DFT results

formula; method; phonon cutoff frequency [1/cm]; DOS-weighted average phonon frequency ωav [1/cm]; Debye temperature ΘD based on the mean phonon frequency ⟨ω⟩ [K]; widest phononic band gap [1/cm]; energy of zero-point lattice vibrations [meV per atom]; mass-specific isochoric heat capacity at 298 K [kJ/(kg K)]
scheelite-type NaReO4; DFT-r2SCAN; 992; 368; 705; 491; 68.4; 0.413